DFT results

formula; symmetry; method; C44 [GPa]; Poisson's ratio from the Hill-averaged bulk and shear moduli; polycrystalline P-wave velocity [km s⁻¹]; aggregate shear-wave velocity VS [km s⁻¹]; Debye temperature (elastic) [K]
Au2AgZn; R-3m; MACE-MPA-0 (machine-learned potential); 25.45; 0.411; 3.033; 1.180; 153.8